Calculated properties

crystal & space group & functional & remark & energy of mixing from AuCuSn2 and AuCuIn2 in the P-3m1 structure [meV/atom] \\
\hline
Au$_{2}$Cu$_{2}$In$_{3}$Sn & P3m1 & revPBE+D3(BJ) & doubtful: it includes the strain energy of another functional's geometry & -5.585 \\